Compound	Space group	System	Functional	Remark	Result	observed
Sr$_{24}$GaIr$_7$O$_{48}$	P$\bar{1}$	-	r²SCAN	-	volume 14.1 Å³/atom	-
U$_2$Re$_3$Si$_5$	P4/mnc	-	r²SCAN	-	bulk modulus 180 GPa	-
Gd2Hf2O7	Fd-3m	(110) surface	r²SCAN	-	surface energy 1.46 J/m2	-
BaSr$_2$In$_6$O$_{12}$	P$\bar{6}$	-	r²SCAN	-	density 6.91 g/cm³; energy above competing phases 18 meV/atom; cohesive energy 4.78 eV/atom	-
Sr$_4$Bi$_2$Te	I$\bar{4}$2d	-	r2SCAN+rVV10	-	energy of formation -1.41 eV/atom	-
Hf3GaC	Pm-3m	-	r²SCAN	-	calculated band gap 0.00 eV	-
Cu$_2$HgSnS$_4$	I$\bar{4}$2m	-	r2SCAN+rVV10	-	elongation of the equilibrium shape 1; flatness of the equilibrium shape 1.16; share of the equilibrium shape on its main form of face 29 %; mean surface energy of the equilibrium shape 0.57 J/m²; formation energy of a 5 nm particle -0.293 eV per atom; sphericity of the equilibrium shape 0.95	-
AlGe$_2$Bi	I$\bar{4}$2d	-	r2SCAN+rVV10	-	bulk modulus 55 GPa	-
Ca$_8$La$_8$NiCo$_7$Nb$_8$O$_{48}$	P1	-	r2SCAN+U	-	density 5.72 g/cm³; energy above competing phases -1 meV/atom	-
trirutile LiTaWO$_6$	-	-	HSE	-	calculated band gap 4.42 eV	-
Cu$_{16}$Cd$_8$Sn$_7$ReTe$_{16}$S$_{16}$(111) surface	Fmm2	-	r2SCAN+rVV10	-	surface energy 0.53 J/m2	-
Cr$_4$ZnGaC$_2$	P$\bar{6}$m2	-	r²SCAN	the magnetic order is undecided	net moment 0.06 μB/atom	-
Zr$_{31}$GeN$_{32}$	Pm$\bar{3}$m	-	r²SCAN	-	shear modulus 157 GPa; Young's modulus 390 GPa	-
orthorhombic nickel germanide	Pnma	-	HSE	-	calculated band gap 0.00 eV	-
cubic niobium carbide(100) surface	-	-	r²SCAN	-	adsorption energy of F by r2SCAN -1.294 eV	-
Ge2Te	Cmcm	-	r2SCAN+D4	-	elongation of the equilibrium shape 1.18; flatness of the equilibrium shape 3.31; share of the equilibrium shape on its main form of face 64 %; mean surface energy of the equilibrium shape 0.31 J/m²; formation energy of a 5 nm particle 0.096 eV per atom; sphericity of the equilibrium shape 0.71	-
MgAl5O7N	R3m	-	derived from HSE06, and from the study of self-trapping (r2SCAN, with the carrier's self-interaction removed), with any spin-orbit correction	-	calculated band gap, with any spin-orbit shift, less the depth of the self-trapped hole's level 3.53 eV	-
strontium magnesium pyrophosphate	P2$_1$/c	-	HSE	-	calculated least direct gap 7.36 eV; density 3.35 g/cm³; energy above competing phases -5 meV/atom	-
HgBiAs	P3m1	-	r2SCAN+rVV10	-	bulk modulus 29 GPa	-
NiAs-type aluminum phosphide	P6$_3$/mmc	-	r²SCAN	-	elongation of the equilibrium shape 1.01; flatness of the equilibrium shape 1; share of the equilibrium shape on its main form of face 44 %; mean surface energy of the equilibrium shape 0.776 J/m²; formation energy of a 5 nm particle -0.338 eV per atom; sphericity of the equilibrium shape 0.95	-
A15 Ti$_3$Pd(111) surface	-	-	r²SCAN	-	work function 3.53 eV	-
orthorhombic barium metaplumbate	-	-	r²SCAN	-	density 8.26 g/cm³; energy above competing phases -30 meV/atom; cohesive energy 4.59 eV/atom	BaPbO3 (perovskite type): density = 8.352 g/cm³ (X-ray cell volume)
Cu2HfSn	P63/mmc	(11-21) surface	r²SCAN	-	work function 4.33 eV	-
Sc$_5$Si$_3$(0001) surface	P6$_3$/mcm	-	r²SCAN	-	work function 2.66 eV	-